Crystal & Space group & Method & Onset of direct absorption at 1 per μm [eV] & Calculated onset above band gap [eV] & Onset of direct absorption at 10 per μm [eV] & Direct absorption at 589 nm [per μm] & Efficiency of an ideal solar cell 0.5 μm thick by direct absorption [%] \\
\hline
K$_{2}$VF$_{5}$·H$_{2}$O & C2/c, #15 & r²SCAN+U shifted to the HSE06 gap & 6.95 & 3.37 & 7.47 & 0.00 & 0.1 \\
Ba(BrO$_{3}$)$_{2}$ & Fdd2, #43 & r²SCAN shifted to the HSE06 gap & 6.28 & 0.13 & 6.36 & 0.00 & 0.0 \\
RbTlAl$_{2}$Br$_{8}$ & R$\bar{3}$, #148 & r²SCAN shifted to the HSE06 gap + spin-orbit coupling & 4.82 & 0.14 & 4.84 & 0.00 & 0.0 \\
Rb$_{2}$LiPbF$_{6}$ & R$\bar{3}$m, #166 & r²SCAN shifted to the HSE06 gap & 2.78 & 0.10 & 6.24 & 0.00 & 3.7 \\
Pb$_{2}$CdBr$_{6}$ & P$\bar{3}$, #147 & r²SCAN shifted to the HSE06 gap + spin-orbit coupling & 3.45 & 0.01 & 3.65 & 0.00 & 1.5 \\
LaIrF6 & P-31c & r²SCAN shifted to the HSE06 gap + spin-orbit coupling & 4.32 & 0.01 & 7.29 & 0.00 & 0.0 \\
Na3Y(BO3)2 & P21/c & r²SCAN shifted to the HSE06 gap & 6.38 & 0.81 & 7.45 & 0.00 & 0.0 \\
KMnPO$_{3}$F$_{3}$ & P2$_{1}$/c, #14 & r²SCAN+U shifted to the HSE06 gap & 3.40 & 0.07 & 3.90 & 0.00 & 1.6 \\